DFT results

According to HSE06-D3(BJ)//r2SCAN+rVV10, the reaction Al* + 3 F* + 2 PMe3(g) → Al vacancy + AlF3(PMe3)2(g) at a top Al atom (originally bonded to 5 F) on α-AlF3(11-20) (1.39 nm² cell) (remark: not checked against measurements) has an overall reaction energy, normalised to the number of atoms removed of 1.61 eV.
At the r2SCAN+rVV10 level, the reaction Zr* + 4 F* + Sn(acac)2(g) → Zr vacancy + ZrF3(acac)(g) + SnF(acac)(g) at a top Zr atom (originally bonded to 6 F; already out on the surface, 6.4 Å from its lattice site) on ZrO$_{2}$(-111) (monoclinic, fluorinated surface, 18.0 F/nm²) (in a rebuilt form of the surface, 1.33 nm² cell) (remark: this method missed its lab check on which materials etch; the surface has many rebuilt forms, and lower ones may exist; the surface is metastable, as it has a lower form) shows an overall reaction energy, normalised to the number of atoms removed of 2.07 eV.
According to rev-vdW-DF2//r2SCAN+rVV10, the reaction Ga* + 3 F* + HNMe2(g) → Ga vacancy + GaF2(NMe2)(g) + HF(g) at a top Ga atom (originally bonded to 6 F) on GaF$_{3}$ (01-12) facet at its site of sixfold coordination (2.01 nm² cell) (remark: r2SCAN+rVV10 missed its lab check on which materials etch) has an overall reaction energy, normalised to the number of atoms removed of 3.81 eV.
At the HSE06-D3(BJ)//r2SCAN+rVV10 level, the reaction Zr* + 4 F* + 4 SiBr4(g) → ZrBr4(g) + 4 SiFBr3(g) at the added Zr atom (originally bonded to 6 F) on β-ZrF$_{4}$(100) with one additional formula unit of ZrF$_{4}$ (1.54 nm² cell) (remark: r2SCAN+rVV10 missed its lab check on which materials etch) shows an overall reaction energy, normalised to the number of atoms removed of 0.42 eV.
At the RPBE//r2SCAN+rVV10 level, the reaction Ni* + 2 F* + H(Me2amd)(g) → Ni vacancy + NiF(Me2amd)(g) + HF(g) (Me2amd = N,N'-dimethylacetamidinate) at a top Ni atom (originally bonded to 5 F) on NiF$_{2}$ (110) surface (1.20 nm² cell) (remark: r2SCAN+rVV10 missed its lab check on which materials etch) shows an overall reaction energy, normalised to the number of atoms removed of 2.42 eV.